Formula & Case & Functional & Remark & Result \\
\hline
Ta_2 on single-layer WS2 & lowest-energy structure found, unreacted with the surface & rev-vdW-DF2 & the same calculation in r2SCAN+rVV10 missed its lab check; a much lower form may have been missed; rests on an intact structure that is metastable against reacting with the surface & binding energy per atom against isolated adatoms (positive if bound) 1.45 eV; energy to detach one atom as an isolated adatom 2.90 eV; energy per atom relative to the bulk metal 4.56 eV; binding energy per atom against free atoms (positive if bound) 3.70 eV \\
6-atom indium cluster on the (110) surface of tungsten & lowest-energy structure found, unreacted with the surface & r2SCAN+rVV10 & this method missed its lab check; a larger cell may hold a lower, longer shape & binding energy per atom against isolated adatoms (positive if bound) 0.26 eV; energy to detach one atom as an isolated adatom 0.40 eV; binding energy per atom against free atoms (positive if bound) 3.61 eV; energy to split into adsorbed clusters of 4 and 2 atoms 0.49 eV; energy to split into adsorbed clusters of 3 and 3 atoms 0.60 eV \\
Pd_3 on clean α-Al2O3(0001) & lowest-energy structure found, unreacted with the surface & rev-vdW-DF2 & the same calculation in r2SCAN+rVV10 missed its lab check; the flat form isn't level & binding energy per atom against isolated adatoms (positive if bound) 0.60 eV; energy to detach one atom as an isolated adatom 1.11 eV; energy per atom relative to the bulk metal 1.81 eV; binding energy per atom against free atoms (positive if bound) 2.21 eV \\
Pt_5 on clean MgO(100) & lowest-energy structure found, unreacted with the surface & r2SCAN+rVV10 & this method missed its lab check & binding energy per atom against isolated adatoms (positive if bound) 1.39 eV; energy to detach one atom as an isolated adatom 2.04 eV; energy per atom relative to the bulk metal 2.00 eV; binding energy per atom against free atoms (positive if bound) 4.11 eV; energy to split into adsorbed clusters of 3 and 2 atoms 3.11 eV \\